Simulation summary

At the transition-state theory on RPBE with r2SCAN+rVV10's prefactor level, a single Al adatom at an A step (with a square microfacet) of Re(0001) (remark: the same calculation in r2SCAN+rVV10 missed its lab check on barriers) shows a rate per path of hopping along the step's foot (25 °C) of 940 s⁻¹, a rate per path of hopping along the step's foot (100 °C) of 89000 s⁻¹, a rate per path of hopping along the step's foot (250 °C) of 1.6e+07 s⁻¹ and a rate per path of hopping along the step's foot (400 °C) of 2.9e+08 s⁻¹.
At the RPBE at r2SCAN's lattice level, the (H(i) + Zr(Hf)) complex in orthorhombic HfO2 (Pca21) (charge -1, C1 symmetry, local vibrational mode: the 2nd highest of 3) shows a harmonic wavenumber of 1323 cm-1.
According to hybrid DFT (HSE06), the (F(O) + F(O)) complex in rutile TiO2 (charge +1, spin 1/2, about C1 symmetry, nucleus: Ti with 6 O at 2.01 to 2.04 Å, with the most spin) (remark: hardly checked against measurements for such a metal; this charge is never the stable one; much of the isotropic part may be the PAW potential's error; the orbital term is left out, and may be large) has a principal ⁴⁷Ti hyperfine value (smallest in size) of 10.8 MHz, a principal ⁴⁷Ti hyperfine value (middle in size) of 21.9 MHz, a principal ⁴⁷Ti hyperfine value (largest in size) of 56.1 MHz and a core-polarization part of the isotropic ⁴⁷Ti hyperfine coupling of 47.8 MHz.
According to PBEsol on r2SCAN geometries, a Fe(Ru) center in cubic RuTi (Pm-3m) (rich limits from the elemental reference phases or the onset of spontaneous vacancy formation, neglecting secondary compound phases) (remark: not checked against measurements) has a solution energy (Ru-rich, Fe from bulk Fe) of 0.67 eV and a solution energy (Ti-rich, Fe from bulk Fe) of -0.84 eV.